Simulation summary

Task: estimate the PBEsol result for a (100) slab of RbKCaH4 (rubidium potassium calcium hydride) in I4mm (11.0 Å film).
Answer: calculated E_gap 2.95 eV

Task: estimate the r2SCAN result for Sc3AsS2 in C2/m.
Answer: average DOS within approximately ±0.4 eV of the Fermi level 0.442 states/eV per atom, modulus of rigidity (Hill average) 62.27 GPa, E_VRH 154.5 GPa, polycrystalline Poisson's ratio ν (Hill average) 0.240, longitudinal wave speed cL in a polycrystal 6.695 km/s and polycrystalline transverse sound velocity 3.914 km/s

Task: estimate the r2SCAN result for a (101) slab of Ca4SnP (calcium tin phosphide) in P4/mmm (16.4 Å film).
Answer: average DOS within approximately ±0.2 eV of the Fermi level 0.372 states/eV per atom

Q: What does HSEsol give for Rb4KNaSb2 (rubidium potassium sodium antimonide) in P-6m2?
A: The calculated largest Eg near the Fermi energy is 0.645 eV and the calculated occupied-unoccupied gap is 0.645 eV.

Task: estimate the SOGGA result for Ga_B in CrB-type tungsten monoboride (1 in 14).
Answer: substitution energy 3.28 eV

Q: What does r2SCAN give for Mn_Ti in ilmenite nickel titanate in R-3 (7.14% Mn) (remark: not the ground state)?
A: The cell spin magnetic moment is 31 μ_B and the max. atomic spin moment ms is 2.713 μ_B.

Q: What does r2SCAN+D3(BJ) give for neutral V_Se (site 3 of 3) in Pt5S4Se6 in P-3m1 (60-atom cell)?
A: The average outward displacement of the defect's nearest neighbors is 0.061 Å and the largest displacement of a host atom is 0.149 Å.

Task: estimate the r2SCAN result for Ga_Ge (site 2 of 4) in Ta5V5Ge6 (tantalum vanadium germanide) in Amm2 (1 in 12).
Answer: substitution energy 0.18 eV

Q: What does HISS give for a (001) slab of MgZrN2 (magnesium zirconium nitride) in Pnma (11.1 Å film)?
A: The E_vac − E_VBM is 4.50 eV.

Task: estimate the r2SCAN result for As_S in Ag4TeO4S in P213 (1 in 4).
Answer: substitution energy 1.83 eV

Task: estimate the HSE06 result for Ni_Se (site 1 of 3) in hafnium triselenide in P21/m (1 in 24) (remark: doubtful: it includes the strain energy of another functional's geometry).
Answer: substitution energy 0.83 eV

Q: What does HSE06+D3(BJ) give for neutral Se_Pt (site 2 of 5) in Pt5S2Se3Te5 in P3m1 (60-atom cell)?
A: The average DOS within approximately ±0.4 eV of the Fermi level is 0.211 states/eV per atom.